Calculated properties

[DFT-r2SCAN] Li2AuGe [F-43m]: crystal density = 7.99 g/cm³, cohesive energy (E_coh) = 3.11 eV atom⁻¹, electronic density of states at the Fermi level N(E_F) = 0.247 per eV per atom
[DFT-r2SCAN] Co₆CrGa₅ [Cmmm, orthorhombic]: crystal density = 8.96 g/cm³, energy relative to competing phases = 20 meV atom⁻¹, cohesive energy (E_coh) = 3.97 eV atom⁻¹, electronic density of states at the Fermi level N(E_F) = 0.41 per eV per atom
[DFT-r2SCAN] stannite CuGaSe₄Zn₂ [I4̄2m, tetragonal]: crystal density = 5.41 g/cm³, energy relative to competing phases = 4 meV atom⁻¹, cohesive energy (E_coh) = 3.18 eV atom⁻¹
[r2SCAN+rVV10] delta3-MoN: crystal density = 9.15 g/cm³, energy relative to competing phases = 22 meV atom⁻¹, cohesive energy (E_coh) = 5.99 eV atom⁻¹, electronic density of states at the Fermi level N(E_F) = 0.33 per eV per atom [experiment: MoN (hexagonal): density 9.18 g/cm³ (theoretical (full) density)]
[DFT-r2SCAN] YbCuAl2 [R-3m]: crystal density = 6.80 g/cm³, energy relative to competing phases = 8 meV atom⁻¹, cohesive energy (E_coh) = 3.70 eV atom⁻¹, electronic density of states at the Fermi level N(E_F) = 0.67 per eV per atom
[DFT-r2SCAN] MgCr2S4 [Fd-3m]: crystal density = 3.23 g/cm³, energy relative to competing phases = -25 meV atom⁻¹, cohesive energy (E_coh) = 4.17 eV atom⁻¹
[r2SCAN+rVV10] Ba₅O₂₁Si₈ [C2/c, monoclinic]: crystal density = 3.95 g/cm³, energy relative to competing phases = 5 meV atom⁻¹, cohesive energy (E_coh) = 6.45 eV atom⁻¹ [experiment: Ba5O21Si8 (C2/c): density 3.93 g/cm³ (Eu-doped)]
[r2SCAN+rVV10] S₁₀Ta₄Ti [C2/m, monoclinic]: crystal density = 6.22 g/cm³, energy relative to competing phases = 12 meV atom⁻¹, cohesive energy (E_coh) = 5.86 eV atom⁻¹, electronic density of states at the Fermi level N(E_F) = 0.41 per eV per atom
[r2SCAN+rVV10] In₃₁S₁₆Sn₁₆Ta [P2, monoclinic], no spin: crystal density = 5.26 g/cm³, cohesive energy (E_coh) = 3.30 eV atom⁻¹, electronic density of states at the Fermi level N(E_F) = 0.048 per eV per atom
[r2SCAN+rVV10] SSe₂Y₂ [Immm, orthorhombic]: crystal density = 4.45 g/cm³, energy relative to competing phases = 37 meV atom⁻¹, cohesive energy (E_coh) = 5.67 eV atom⁻¹
[DFT-r2SCAN] Sr12FeW8O36 [P-1], no spin: crystal density = 7.12 g/cm³, cohesive energy (E_coh) = 6.18 eV atom⁻¹, electronic density of states at the Fermi level N(E_F) = 0.26 per eV per atom
[r2SCAN+rVV10] Se₄SrY₂ [Pnma, orthorhombic]: crystal density = 5.01 g/cm³, energy relative to competing phases = -34 meV atom⁻¹, cohesive energy (E_coh) = 5.34 eV atom⁻¹ [experiment: density 5 g/cm³ (CaFe2O4 type, X-ray density)]